According to r2SCAN, an interstitial Ti atom (Ti_i) in Ge (most stable configuration on the diffusion path) (remark: this method missed its lab check) has a diagonal component of the isotropic elastic dipole tensor, P11 = P22 = P33 (charge state +1, EF at VBM, positive for lattice expansion) of 6.5 eV.

At the DD-r²SCAN level, interstitial Ca in diamond cubic Si [Fd-3m] (in its lowest form at each charge) shows a diagonal component of the isotropic elastic dipole tensor, P11 = P22 = P33 (charge state +2, EF at VBM, positive for lattice expansion) of 15.0 eV.

According to HSE06, a monovacancy (V_C) in cubic diamond (C) (ground-state structure at each charge state q) has a diagonal component of the isotropic elastic dipole tensor, P11 = P22 = P33 (charge state -1, EF at VBM, positive for lattice expansion) of 1.9 eV.

At the r2SCAN level, a Na-for-Ca substitution (Na_Ca) in fluorite CaF2 (ground-state structure at each charge state q) (remark: not checked against measurements) shows a diagonal component of the isotropic elastic dipole tensor, P11 = P22 = P33 (charge state -1, EF at VBM, positive for lattice expansion) of 2.0 eV.

According to r2SCAN, vanadium (V, which isn't a vacancy) on Ti's site in rock-salt TiN [Fm-3m] (remark: not checked against measurements) has a triply degenerate eigenvalue of the elastic dipole tensor (> 0 for dilatation of the crystal) of -1.4 eV.

At the r2SCAN level, substitutional Ag (Ag_Cu) in Cu (remark: the same calculation in PBEsol missed its lab check) shows a triply degenerate eigenvalue of the elastic dipole tensor (> 0 for dilatation of the crystal) of 6.3 eV.

At the HSE06 level, a substitutional zinc impurity at the boron site in c-boron nitride (minimum-energy configuration at every charge state) (remark: not checked against measurements) shows a diagonal component of the isotropic elastic dipole tensor, P11 = P22 = P33 (charge state -1, EF at VBM, positive for lattice expansion) of 25.1 eV.

According to r2SCAN, substitutional Ir (Ir_Ag) in Ag (remark: the same calculation in PBEsol missed its lab check) has a triply degenerate eigenvalue of the elastic dipole tensor (> 0 for dilatation of the crystal) of -3.0 eV.

At the RPBE level, an interstitial H atom (H_i) in Al (most stable configuration on the diffusion path) (remark: a rival form or path lies close; the same calculation in PBEsol missed its lab check) shows a triply degenerate eigenvalue of the elastic dipole tensor (> 0 for dilatation of the crystal) of 2.1 eV.

According to r2SCAN, an interstitial C atom (C_i) in Rh (most stable configuration on the diffusion path) (remark: the same calculation in PBEsol missed its lab check) has a triply degenerate eigenvalue of the elastic dipole tensor (> 0 for dilatation of the crystal) of 14.3 eV.

At the RPBE level, a Mn-for-Ni substitution (Mn_Ni) in B2 NiAl (remark: not checked against measurements) shows a triply degenerate eigenvalue of the elastic dipole tensor (> 0 for dilatation of the crystal) of 0.7 eV.

At the DD-r²SCAN level, a S-for-Si substitution (S_Si) in zinc-blende SiGe (alloy with ordered site occupancies, energetically preferred defect structure taken separately for each charge) (remark: not checked against measurements) shows an elastic dipole P at charge 0, with Pij = P δij (positive for expansion of the host) of 2.4 eV.